Computed values

Formula, Symmetry, Method, Result
V5WMo4, P4/mmm, r²SCAN, "resistivity × MFP, worst axis 7.98 ×10⁻¹⁶ Ω m²"
CsKNpF₆, #163, r²SCAN+U, average Bader volume of Cs 38.3 Å3; average Bader volume of K 20.2 Å3; average Bader volume of Np 17.0 Å3; average Bader volume of F 18.9 Å3